Within GGA-PBEsol, monoclinic BaSO3 [P21/m] is found to have a Ba-site bond length averaged over the 9 nearest neighbours of 2.825 angstrom.